Simulation summary

Cu2 Hg1 S1 Si1 Te3 (space group Cm)
functional: HSE06+D3
E<sub>f</sub>: -0.23 eV atom⁻¹

C3 Ga1 N1 Si3 (space group Pmm2)
functional: r2SCAN
E<sub>f</sub>: -0.38 eV atom⁻¹

Co1 Mn3 O7 Zn3 (space group P6<sub>3</sub>)
functional: r2SCAN
E<sub>f</sub>: -1.66 eV atom⁻¹

Ge2TeSe (space group R3m)
functional: r2SCAN
E<sub>f</sub>: -0.13 eV atom⁻¹